We ran r2SCAN on CaF2-type iron disilicide and found that its plasma frequency is 5.47 eV, its rms Fermi velocity is 4.46 ×10⁵ m/s and its resistivity times mean free path is 8.44 ×10⁻¹⁶ Ω m². We ran r2SCAN on La₃NiCu₃ in #12 and found that its plasma frequency is 2.33 eV, its rms Fermi velocity is 2.77 ×10⁵ m/s, its resistivity times mean free path is 27.3 ×10⁻¹⁶ Ω m², its lowest plasma frequency is 1.86 eV, its highest plasma frequency is 2.92 eV and its resistivity times mean free path along best axis is 18.0 ×10⁻¹⁶ Ω m². When BaCaMg2Sn2 in P-3m1 is calculated with r2SCAN, the plasma frequency is 1.85 eV, the rms Fermi velocity is 5.46 ×10⁵ m/s, the resistivity times mean free path is 81.4 ×10⁻¹⁶ Ω m², the lowest plasma frequency is 1.80 eV, the highest plasma frequency is 1.87 eV and the resistivity times mean free path along best axis is 79.8 ×10⁻¹⁶ Ω m². We ran r2SCAN on Nb2AlC MAX phase in P63/mmc and found that its plasma frequency is 4.76 eV, its rms Fermi velocity is 5.70 ×10⁵ m/s, its resistivity times mean free path is 13.4 ×10⁻¹⁶ Ω m², its lowest plasma frequency is 2.43 eV, its highest plasma frequency is 5.57 eV and its resistivity times mean free path along best axis is 10.0 ×10⁻¹⁶ Ω m². We ran r2SCAN on ErNi2B2C in I4/mmm and found that its plasma frequency is 4.78 eV, its rms Fermi velocity is 3.99 ×10⁵ m/s, its resistivity times mean free path is 9.82 ×10⁻¹⁶ Ω m², its lowest plasma frequency is 4.49 eV, its highest plasma frequency is 4.92 eV and its resistivity times mean free path along best axis is 9.42 ×10⁻¹⁶ Ω m². We ran r2SCAN on ScTi in #59 and found that its plasma frequency is 1.54 eV, its rms Fermi velocity is 1.42 ×10⁵ m/s, its resistivity times mean free path is 31.9 ×10⁻¹⁶ Ω m², its lowest plasma frequency is 0.85 eV, its highest plasma frequency is 2.02 eV and its resistivity times mean free path along best axis is 18.9 ×10⁻¹⁶ Ω m². We ran r²SCAN+rVV10 on BaPdAuBi₂ in #11 and found that its plasma frequency is 3.51 eV, its rms Fermi velocity is 5.83 ×10⁵ m/s, its resistivity times mean free path is 24.9 ×10⁻¹⁶ Ω m², its lowest plasma frequency is 2.80 eV, its highest plasma frequency is 4.06 eV and its resistivity times mean free path along best axis is 19.2 ×10⁻¹⁶ Ω m². When Zr₃Ni₄Si₂ in #189 is calculated with r2SCAN, the plasma frequency is 3.15 eV, the rms Fermi velocity is 2.51 ×10⁵ m/s, the resistivity times mean free path is 13.2 ×10⁻¹⁶ Ω m², the lowest plasma frequency is 2.16 eV, the highest plasma frequency is 4.52 eV and the resistivity times mean free path along best axis is 6.35 ×10⁻¹⁶ Ω m². When YNiPdSi2 in I-4m2 is calculated with r2SCAN, the plasma frequency is 5.23 eV, the rms Fermi velocity is 5.56 ×10⁵ m/s, the resistivity times mean free path is 10.5 ×10⁻¹⁶ Ω m², the lowest plasma frequency is 4.51 eV, the highest plasma frequency is 6.43 eV and the resistivity times mean free path along best axis is 7.37 ×10⁻¹⁶ Ω m². We ran r2SCAN on Mo₂C (molybdenum hemicarbide) in #166 and found that its plasma frequency is 6.08 eV, its rms Fermi velocity is 5.97 ×10⁵ m/s, its resistivity times mean free path is 8.26 ×10⁻¹⁶ Ω m², its lowest plasma frequency is 5.24 eV, its highest plasma frequency is 6.46 eV and its resistivity times mean free path along best axis is 7.34 ×10⁻¹⁶ Ω m². When HfV₆Ge₆ in #191 is calculated with r2SCAN, the plasma frequency is 2.35 eV, the rms Fermi velocity is 2.72 ×10⁵ m/s, the resistivity times mean free path is 26.6 ×10⁻¹⁶ Ω m², the lowest plasma frequency is 2.16 eV, the highest plasma frequency is 2.44 eV and the resistivity times mean free path along best axis is 24.6 ×10⁻¹⁶ Ω m². We ran r²SCAN+rVV10 on SrMgBi₂ in #129 and found that its plasma frequency is 4.27 eV, its rms Fermi velocity is 8.97 ×10⁵ m/s, its resistivity times mean free path is 39.5 ×10⁻¹⁶ Ω m², its lowest plasma frequency is 0.34 eV, its highest plasma frequency is 5.22 eV and its resistivity times mean free path along best axis is 27.1 ×10⁻¹⁶ Ω m². We ran r2SCAN on Hf₂MnRu in #225 and found that its plasma frequency is 4.06 eV, its rms Fermi velocity is 4.46 ×10⁵ m/s, its resistivity times mean free path is 14.6 ×10⁻¹⁶ Ω m² and its spin polarisation of current is 11 %. When ScZr₁₄Ti in #38 is calculated with r2SCAN, the plasma frequency is 2.03 eV, the rms Fermi velocity is 1.74 ×10⁵ m/s, the resistivity times mean free path is 22.9 ×10⁻¹⁶ Ω m², the lowest plasma frequency is 1.77 eV, the highest plasma frequency is 2.29 eV and the resistivity times mean free path along best axis is 17.2 ×10⁻¹⁶ Ω m². When Cu₂Cr₃TaS₈ in #6 is calculated with r2SCAN, the plasma frequency is 1.05 eV, the rms Fermi velocity is 2.09 ×10⁵ m/s, the resistivity times mean free path is 109 ×10⁻¹⁶ Ω m², the lowest plasma frequency is 0.23 eV, the highest plasma frequency is 1.76 eV and the resistivity times mean free path along best axis is 41.2 ×10⁻¹⁶ Ω m². We ran r2SCAN on La₅FePb₃ in #193 and found that its plasma frequency is 1.22 eV, its rms Fermi velocity is 2.22 ×10⁵ m/s, its resistivity times mean free path is 80.6 ×10⁻¹⁶ Ω m², its lowest plasma frequency is 1.00 eV, its highest plasma frequency is 1.56 eV and its resistivity times mean free path along best axis is 51.9 ×10⁻¹⁶ Ω m².